[DFT (PBEsol)] Sr4Al5Cd (Amm2): lowest q = 0 optical phonon frequency ν_opt (minus sign if imaginary) = 51.70 cm⁻¹
[MACE-MPA-0 (machine-learned potential)] Ag4ScGaB2S8 (C2): lowest q = 0 optical phonon frequency ν_opt (minus sign if imaginary) = 35.20 cm⁻¹
[DFT (PBEsol)] Ti3TaSn2 (P-3m1): lowest q = 0 optical phonon frequency ν_opt (minus sign if imaginary) = 97.36 cm⁻¹
[PET-OMat-S (machine-learned potential)] PbGe2Te3 (P2_1/m): lowest q = 0 optical phonon frequency ν_opt (minus sign if imaginary) = 25.65 cm⁻¹
[MACE-MPA-0+D3(BJ) (machine-learned potential)] Cu2AlGaO4 (R-3m): lowest q = 0 optical phonon frequency ν_opt (minus sign if imaginary) = 60.42 cm⁻¹
[optB88-vdW] lead metatantalate (P4/mmm): lowest q = 0 optical phonon frequency ν_opt (minus sign if imaginary) = 35.69 cm⁻¹
[MACE-MPA-0 (machine-learned potential)] UNi2P2 (P4/nmm): lowest q = 0 optical phonon frequency ν_opt (minus sign if imaginary) = 56.07 cm⁻¹
[DFT (PBEsol)] Sr2HfPbO6 (R3): lowest q = 0 optical phonon frequency ν_opt (minus sign if imaginary) = 39.60 cm⁻¹, average high-frequency dielectric constant = 4.996, static refractive index n(0) averaged over directions = 2.235, optical birefringence (extraordinary minus ordinary) = -0.037